Within r²SCAN, MgZnSSe (P-4m2) (+3% biaxial strain in the (001) plane, other dimensions held) (remark: without LO-TO splitting) is found to have a highest optical phonon frequency at Γ of 356 1/cm.

Within MACE-MPA-0 (machine-learned potential), Pb2SnZnS4 (Pm) (remark: doubtful: it relaxed to a cell whose proportions differ from the given one's by over 8%; without LO-TO splitting) is found to have a highest optical phonon frequency at Γ of 277 1/cm.

AcLaTl2Se2S2 (P2/m) was studied in r²SCAN (remark: without LO-TO splitting), where its highest optical phonon frequency at Γ equals 225 1/cm.

Within GGA-PBEsol, CoNi2Al3 (P4/mmm) (remark: without LO-TO splitting) is found to have a highest optical phonon frequency at Γ of 373 1/cm.

BaHgAsH (P4/nmm) (-0.5% biaxial strain parallel to (001)) was studied in HSE03 (remark: doubtful: it relaxed to a cell whose proportions differ from the given one's by over 8%; without LO-TO splitting), where its highest optical phonon frequency at Γ equals 765 1/cm.

Ca2Ga3Ge (Cm) was studied in GGA-PBEsol (remark: without LO-TO splitting), where its highest optical phonon frequency at Γ equals 210 1/cm.

La2AsSe (P4/mmm) was studied in PET-OMat-S (machine-learned potential) (remark: without LO-TO splitting), where its highest optical phonon frequency at Γ equals 170 1/cm.

Within LDA, PbCdSTe (R3m) (remark: without LO-TO splitting) is found to have a highest optical phonon frequency at Γ of 233 1/cm.

Within r²SCAN, HfZn5 (Cmmm) (remark: without LO-TO splitting) is found to have a highest optical phonon frequency at Γ of 200 1/cm.

Within GGA-PBEsol, PdNiSi (P4/nmm) (remark: without LO-TO splitting) is found to have a highest optical phonon frequency at Γ of 437 1/cm.

Within GGA-PBEsol, GeCO2Cl (C2/m) (lattice parameters set to PbCO2Cl values) (remark: without LO-TO splitting) is found to have a highest optical phonon frequency at Γ of 1669 1/cm.

Within HSE06, zinc-blende MgTe (remark: without LO-TO splitting) is found to have a highest optical phonon frequency at Γ of 238 1/cm. Experimentally, MgTe (phase not stated) has a zone-centre TO phonon of 235 cm⁻¹ (300 K, Raman spectroscopy).